| Crystal | Symmetry | System | Functional | Remark | Result |
|---|---|---|---|---|---|
| (010)-oriented Si1 Y3 surface | Pnma, No. 62 | thickness t = 13.6 Å | PBEsol | - | density of states N(E) averaged over approximately EF ± 0.2 eV 1.236 states/eV per atom |
| (0001)-oriented Ca1 Cu3 Mg3 surface | P6_3/m, No. 176 | thickness t = 10.6 Å | r2SCAN+D3(BJ)-ATM | - | density of states N(E) averaged over approximately EF ± 0.2 eV 0.409 states/eV per atom |
| (110)-oriented Ti2 Zn1 Zr3 surface | P4/mmm, No. 123 | thickness t = 6.4 Å | PBEsol | doubtful | density of states N(E) averaged over approximately EF ± 0.2 eV 1.522 states/eV per atom |
| Al1 Ir1 Ni1 Y2 | Imm2, No. 44 | - | LDA | - | density of states N(E) averaged over approximately EF ± 0.2 eV 0.790 states/eV per atom |
| MgRhNiIn | F-43m | (110) surface, 8.8 Å film | vdW-DF3-opt1 | - | density of states N(E) averaged over approximately EF ± 0.2 eV 0.533 states/eV per atom |
| (110)-oriented Mo1 Ta1 W1 surface | I4mm, No. 107 | thickness t = 13.5 Å | MS-PBEl | - | density of states N(E) averaged over approximately EF ± 0.2 eV 0.615 states/eV per atom |
| (110)-oriented Al1 Mn1 Rh2 surface | Fm-3m, No. 225 | thickness t = 8.4 Å | LDA | - | density of states N(E) averaged over approximately EF ± 0.2 eV 0.888 states/eV per atom; near-EF spin polarization 44.68 %; maximum local spin moment 3.944 μB |
| (010)-oriented Mo3 Nb1 Ti2 surface | Amm2, No. 38 | thickness t = 8.7 Å | HSE06 | - | density of states N(E) averaged over approximately EF ± 0.2 eV 0.928 states/eV per atom |
| (001)-oriented Co2 Ge1 surface | P4/nmm, No. 129 | thickness t = 17.5 Å | HSE06 | - | density of states N(E) averaged over approximately EF ± 0.2 eV 0.259 states/eV per atom; near-EF spin polarization 10.40 %; maximum local spin moment 2.121 μB |
| Cu2 Ni1 Zn3 | P4/mmm, No. 123 | - | vdW-DF3-opt1 | - | density of states N(E) averaged over approximately EF ± 0.2 eV 0.359 states/eV per atom |
| (010)-oriented Ba1 Ga1 Zn1 surface | Pnma, No. 62 | thickness t = 9.7 Å | PBEsol | - | density of states N(E) averaged over approximately EF ± 0.2 eV 0.597 states/eV per atom |
| Co1 H6 K2 Mg1 | P-3m1, No. 164 | - | r2SCAN+rVV10 | - | density of states N(E) averaged over approximately EF ± 0.2 eV 0.293 states/eV per atom |
| Nb7Fe6 | R-3m | (10-11) surface, 4.2 Å film | PBEsol | - | density of states N(E) averaged over approximately EF ± 0.2 eV 1.389 states/eV per atom; near-EF spin polarization -5.39 %; maximum local spin moment 2.411 μB |
| (110)-oriented full-Heusler NbNi2Sn surface | - | thickness t = 13.0 Å | LDA | - | density of states N(E) averaged over approximately EF ± 0.2 eV 0.608 states/eV per atom |
| Ge2 Ir1 Pd1 | Pmn2_1, No. 31 | - | OFR2 | - | density of states N(E) averaged over approximately EF ± 0.2 eV 0.182 states/eV per atom |
| As2 La2 Rh1 | P6_3/mmc, No. 194 | - | r2SCAN | - | density of states N(E) averaged over approximately EF ± 0.2 eV 0.651 states/eV per atom |
| (110)-oriented Ag2 Ba1 Y1 surface | P4/mmm, No. 123 | thickness t = 10.6 Å | r2SCAN | - | density of states N(E) averaged over approximately EF ± 0.2 eV 0.941 states/eV per atom |
| (11-20)-oriented C1 Hf2 surface | R-3m, No. 166 | thickness t = 4.9 Å | mBEEF | doubtful: the average over energy may be far from the value at the Fermi level itself, and can even change the other way | density of states N(E) averaged over approximately EF ± 0.2 eV 0.802 states/eV per atom |
| (110)-oriented Ag1 Ca1 Sr1 surface | C2/m, No. 12 | thickness t = 12.1 Å | r2SCAN+D3(BJ) | - | density of states N(E) averaged over approximately EF ± 0.2 eV 0.760 states/eV per atom |
| (11-20)-oriented As2 Hf1 Ni2 surface | P-3m1, No. 164 | thickness t = 5.9 Å | r2SCAN+rVV10 | - | density of states N(E) averaged over approximately EF ± 0.2 eV 0.597 states/eV per atom |
| NiCu3Al6 | P3m1 | - | r2SCAN | - | density of states N(E) averaged over approximately EF ± 0.2 eV 0.248 states/eV per atom |
| MgRuRhSi | F-43m | - | HSE06 | - | density of states N(E) averaged over approximately EF ± 0.2 eV 0.216 states/eV per atom; ⟨vF⟩ 10.41 10⁵ m/s |
| TaMoS3Se | Cm | - | LDA | - | density of states N(E) averaged over approximately EF ± 0.2 eV 0.507 states/eV per atom |
| (100)-oriented Os2 Pu1 Si2 surface | I4/mmm, No. 139 | thickness t = 8.2 Å | LDA | - | density of states N(E) averaged over approximately EF ± 0.2 eV 2.213 states/eV per atom; near-EF spin polarization 69.99 %; maximum local spin moment 4.885 μB |
| VSe2 | R3m | - | LDA | - | density of states N(E) averaged over approximately EF ± 0.2 eV 0.663 states/eV per atom; ⟨vF⟩ 1.933 10⁵ m/s; near-EF spin polarization -25.46 %; maximum local spin moment 0.676 μB |
| (110)-oriented Ir1 Pt1 W2 surface | P4/mmm, No. 123 | thickness t = 9.6 Å | r2SCAN | doubtful | density of states N(E) averaged over approximately EF ± 0.2 eV 0.763 states/eV per atom |
| (001)-oriented Ba1 In2 Rh1 surface | Cmcm, No. 63 | thickness t = 16.0 Å | r2SCAN | - | density of states N(E) averaged over approximately EF ± 0.2 eV 0.573 states/eV per atom |
| (100)-oriented Cu1 Ga1 Pt2 surface | I4/mmm, No. 139 | thickness t = 9.9 Å | HISS+SOC | doubtful | density of states N(E) averaged over approximately EF ± 0.2 eV 0.254 states/eV per atom |
| (110)-oriented CsCl-type AlY surface | - | thickness t = 10.1 Å | r2SCAN | - | density of states N(E) averaged over approximately EF ± 0.2 eV 0.533 states/eV per atom |
| (100)-oriented orthorhombic SrCuO2 surface | - | thickness t = 3.6 Å | r2SCAN | - | density of states N(E) averaged over approximately EF ± 0.2 eV 0.267 states/eV per atom |
| (311)-oriented Ir1 Sn2 surface | Fm-3m, No. 225 | thickness t = 7.7 Å | r2SCAN+SOC | - | density of states N(E) averaged over approximately EF ± 0.2 eV 0.698 states/eV per atom |
| (110)-oriented Nb1 Ta4 W1 surface | P4/mmm, No. 123 | thickness t = 9.2 Å | TM | doubtful | density of states N(E) averaged over approximately EF ± 0.2 eV 1.065 states/eV per atom |